DFT results

When K<sub>2</sub>ZnSiSe<sub>4</sub> [No. 70] is calculated with r2SCAN+rVV10, the electron effective mass is 0.65 m_e.
When Cs<sub>3</sub>KAs<sub>2</sub>O<sub>5</sub> [No. 8] is calculated with r2SCAN, the electron effective mass is 1.10 m_e.
When C<sub>10</sub>H<sub>15</sub>As<sub>5</sub>Cu<sub>2</sub>FeI<sub>2</sub> [No. 2] is calculated with r2SCAN+rVV10, the electron effective mass is 9.50 m_e.
We ran r2SCAN on Na2W2O7 [Cmc21] and found that its electron effective mass is 2.00 m_e.
We ran r2SCAN+rVV10 on CaAu2SnSe4 [I222] and found that its electron effective mass is 0.46 m_e.
When C<sub>12</sub>H<sub>8</sub>Br<sub>2</sub>CoN<sub>4</sub> [No. 58] is calculated with r2SCAN+rVV10, the electron effective mass is 20.00 m_e.
We ran r2SCAN on Ba<sub>2</sub>LaBiO<sub>6</sub> [No. 14] and found that its electron effective mass is 0.53 m_e.
We ran r2SCAN+rVV10 on Ag<sub>3</sub>Sc<sub>3</sub>HfTe<sub>8</sub> [No. 166] and found that its electron effective mass is 0.65 m_e.
When BaBe<sub>2</sub>AsP [No. 107] is calculated with r2SCAN, the electron effective mass is 0.50 m_e.
When LiMg<sub>2</sub>HgF<sub>8</sub> [No. 65] is calculated with r2SCAN, the electron effective mass is 11.00 m_e.
We ran r2SCAN+rVV10 on RbZnSbBr<sub>6</sub> [No. 149] and found that its electron effective mass is 1.30 m_e.
We ran r2SCAN on KNaMoO<sub>2</sub>F<sub>4</sub> [No. 129] and found that its electron effective mass is 12.00 m_e.
We ran r2SCAN+U on PbInCrF<sub>6</sub> [No. 163] and found that its electron effective mass is 1.30 m_e.
When PaSeCl<sub>2</sub> [No. 11] is calculated with r2SCAN+rVV10, the electron effective mass is 16.00 m_e.
When 6H-perovskite Ba<sub>3</sub>NiRu<sub>2</sub>O<sub>9</sub> is calculated with r2SCAN+U, the electron effective mass is 10.00 m_e.
We ran r2SCAN on CsB<sub>7</sub>O<sub>10</sub>(OH)<sub>2</sub> [No. 15] and found that its electron effective mass is 0.57 m_e.
When NaBaCrCl6 [P312] is calculated with r2SCAN+U+rVV10, the electron effective mass is 12.00 m_e.
When RbHfSe2F [P21/m] is calculated with r2SCAN+rVV10, the electron effective mass is 0.67 m_e.
When Cs2RbGa9 [I-4m2] is calculated with r2SCAN, the electron effective mass is 0.19 m_e.
When Ac(SeO<sub>4</sub>)Cl [No. 12] is calculated with r2SCAN, the electron effective mass is 0.87 m_e.
We ran r2SCAN on Cs<sub>3</sub>Pb<sub>2</sub>P<sub>7</sub>O<sub>21</sub> [No. 2] and found that its electron effective mass is 3.40 m_e.
When C<sub>14</sub>H<sub>15</sub>N<sub>5</sub>S<sub>2</sub> [No. 2] is calculated with r2SCAN+rVV10, the electron effective mass is 10.00 m_e.
We ran r2SCAN on Ag2Ga2GeO6 [C2/m] and found that its electron effective mass is 0.41 m_e.
When K2Li2PaTe4 [C2/m] is calculated with r2SCAN+rVV10, the electron effective mass is 7.20 m_e.